First-principles data

trigonal SrY2H6 (space group P-3m1, #164) by r2SCAN -> first-stage gravimetric H2 release capacity 0.74 %